Calculations on C2H6Zn (space group P21/c) with HSE06+D3(BJ) yield a calculated smallest direct gap of 5.700 eV and a hole conductivity effective mass (directional harmonic mean) of 1.742 m_e.
Calculations on monoclinic KHCl2 (space group #11) with HSE06+BSE yield a lowest direct exciton binding energy of 1.233 eV, an excitation energy of the lowest-lying bright excitonic state of 5.574 eV and a n(589 nm) with excitonic effects of 1.705.
Calculations on monoclinic Ga2Al6P6BiSb (space group #8) (P = 1.5 GPa) with DFT (r2SCAN) yield a cell length a of 27.14 Å, a b lattice parameter of 3.958 Å, a cell length c of 6.856 Å, a density ρ of 3.812 g/cm3, an average nearest-neighbor distance of 2.395 Å and a d_min(P–first shell) of 2.348 Å.
With rev-vdW-DF2, we obtain for CsPb2F5 (space group I4/mmm) a calculated band gap E_g of 3.7 eV.
Calculations on Mn2GeBr6 (space group P-31m) with hybrid DFT (HSE06) yield a calculated band gap E_g of 3.8 eV.
With BEEF-vdW, we obtain for triclinic C10H8Br2F2Sb2Pt (space group #2) (remark: doubtful: it includes the strain energy of another functional's geometry) a formation enthalpy of -0.1 eV atom⁻¹.
With N12, we obtain for rhombohedral Ta3Ru4Zn (space group #166) a mean atomic volume of 15 Å³/atom.
Calculations on tetragonal PbCdSeTe (space group #115) (at the lattice parameters of HgCdSeTe) with hybrid DFT (HSE06) yield a calculated smallest direct gap of 0.939 eV.
With DFT (r2SCAN), we obtain for rhombohedral Y3ScO6 (space group #148) a formation enthalpy of -3.9 eV atom⁻¹.
Calculations on orthorhombic AsNO (space group #24) with hybrid DFT (HSE06) yield a conduction-band effective mass of 0.49 m_e.
With revM11, we obtain for tetragonal BeHgPbSe4 (space group #82) a calculated band gap E_g of 4.8 eV.
Calculations on cubic RhCo3O (space group #221) with DFT (PBEsol) yield an incompressibility of 226 GPa.